DFT results

A full inhibitor layer of acetic acid (bound by AcOH + NH2* → C2H3O2* + NH3) on amorphous Si3N4 with 4.3 NH2 and 4.3 NH per nm² (1.16 nm² cell, 4.3 molecules per nm²) was studied in r2SCAN+rVV10 (remark: one patch of a glass that a learned potential made; the slab has a lower form), where its mean d(O-Si) of the bonds to the surface equals 1.67 Å, its mean Bader charge of the largest adsorbed fragment of a molecule equals -0.86 e and its μ_cell(inhibited) − μ_cell(uninhibited), positive for the positive end outward equals -0.48 e Å. An In atom (bonded to 4 O; to 5 O without the defect; 2.97 Å from the defect) at interstitial H (charge +1; as a hydroxyl; nearest metals Zn at 2.2 Å, Zn at 2.4 Å, Zn at 2.7 Å, In at 2.7 Å and In at 2.9 Å) in non-crystalline InGaZnO4 was studied in HSE06 on r2SCAN geometries (remark: such values missed their lab check, which had only other elements; a learned potential made the glass; the sign means little, as η is near 1), where its C_Q (e²qQ/h) of ¹¹⁵In equals 53 MHz. a 3-layer stack of WSi2N4 in AbBcBbA BcCaCcB AbBcBbA stacking (stacking listed bottom to top, anions in uppercase) was studied in optB86b-vdW (remark: not checked against measurements), where its VBM relative to the vacuum level above equals -5.296 eV and its vacuum-aligned CBM (top-side vacuum reference) equals -3.374 eV. Within HSE06 ΔSCF on r2SCAN+rVV10 geometries, a Si atom (bonded to 4 Cl, and to O of the surface) of intact adsorbed SiCl4 on clean (-111) face of HfO2 in the monoclinic phase (adsorption density 0.76 nm⁻²) (remark: not checked against measurements; at best metastable, as a reacted form is lower) is found to have a Si 2p3/2 BE shift from Si with 4 bonded Cl neighbors in SiCl4 vapor of -1.81 eV.